{"compound": "N5 Na3 Si3", "space_group": "P-1, no. 2", "method": "DFT (r2SCAN)", "average volume per atom [Å³/atom]": 11.8}
{"compound": "Ba2PdCmO6", "space_group": "Fm-3m", "method": "DFT (r2SCAN)", "density of electronic states at εF [per eV per atom]": 0.27}
{"compound": "ordered Zr0.5Ti0.5Co", "space_group": "Cmcm, no. 63", "method": "DFT (r2SCAN)", "real part of the dielectric function at 633 nm": 11, "Im(ε) at 633 nm": 19}
{"compound": "Ru1 Sc1 Y1", "space_group": "P-62m, no. 189", "method": "DFT (r2SCAN)", "interband ε2 at 0.5 eV": 82, "interband ε2 at 0.75 eV": 52, "interband ε2 at 1 eV": 51, "interband ε2 at 1.25 eV": 29, "interband ε2 at 1.5 eV": 26, "interband ε2 at 2 eV": 26}
{"compound": "Li2 Pu1 S4 Y1", "space_group": "P2/m, no. 10", "method": "DFT (r2SCAN)", "mean Bader basin volume V_Bader of Li [Å3]": 4.0, "mean Bader basin volume V_Bader of Y [Å3]": 14.3, "mean Bader basin volume V_Bader of Pu [Å3]": 19.9, "mean Bader basin volume V_Bader of S [Å3]": 31.4}
{"compound": "TaMn2Pt9", "space_group": "P4/mmm", "method": "DFT (r2SCAN)", "formation energy per atom [eV per atom]": -0.62}
{"compound": "La3GaO", "space_group": "Pm-3m", "method": "r2SCAN+rVV10", "real part of the dielectric function at 633 nm": -11, "Im(ε) at 633 nm": 21}
{"compound": "Fr1 Ga1 H3", "space_group": "C2/m, no. 12", "method": "DFT (r2SCAN)", "hull distance [meV/atom]": 0.0, "mass per unit volume [g/cm³]": 4.73, "DFT+SOC formation energy [eV per atom]": -0.267}
{"compound": "K2TaO3F", "space_group": "I4mm", "method": "DFT (r2SCAN)", "K 3p PDOS per atom integrated over occupied states": 6.0, "occupied K 3p band center relative to the valence band maximum [eV]": -11.91, "Ta 5d PDOS per atom integrated over occupied states": 2.4, "occupied Ta 5d band center relative to the valence band maximum [eV]": -3.62, "O 2p PDOS per atom integrated over occupied states": 5.0, "occupied O 2p band center relative to the valence band maximum [eV]": -2.21}
{"compound": "Mn1 Pt12 Y3", "space_group": "P4/mmm, no. 123", "method": "DFT (r2SCAN)", "4d-projected local density of states at the Fermi level per eV per yttrium atom": 0.27, "3d-projected local density of states at the Fermi level per eV per manganese atom": 0.29, "5d-projected local density of states at the Fermi level per eV per platinum atom": 0.84}
{"compound": "K5 Se5 U1", "space_group": "C2/m, no. 12", "method": "r2SCAN+rVV10", "effective electron mass in the b direction [m_e]": 1.4}
{"compound": "Sr6Al2Bi", "space_group": "Immm", "method": "DFT (r2SCAN)", "formation energy per atom [eV per atom]": -0.35}
{"compound": "Cs4P3", "space_group": "Cmcm", "method": "r2SCAN+rVV10 shifted to the HSE06 gap", "calculated energy difference ΔE (absorption onset minus band gap) [eV]": 0.17, "direct absorption edge (α = 10 μm⁻¹) [eV]": 1.01, "theoretical maximum power conversion efficiency of a 0.5 μm thick solar cell from direct absorption [%]": 21.0}
{"compound": "Sr2PdCu2", "space_group": "C2/m", "method": "DFT (r2SCAN)", "EFG Vzz (Pd) [×10²¹ V/m²]": 6.05, "electric field gradient asymmetry η at the palladium nucleus": 0.32, "magnitude of CQ(Pd) [MHz]": 96.6, "highest Pd NQR frequency [MHz]": 28.4}
{"compound": "F6 Ir1 K2 Na1", "space_group": "I4/m, no. 87", "method": "DFT (r2SCAN)", "m*_DOS (electrons) [m_e]": 2.7, "NC (300 K) [cm⁻³]": 1.1e+20, "CB1–CB2 separation [eV]": 0.34, "mh* [m_e]": 14, "density of states effective mass of holes [m_e]": 31, "Nv at 300 K [cm⁻³]": 4.2e+21}
{"compound": "Cu4 La1 Sr1", "space_group": "Pmmm, no. 47", "method": "DFT (r2SCAN)", "wavelength of the dip in R(λ) [nm]": 540, "reflectivity at the bottom of the spectral dip [%]": 46}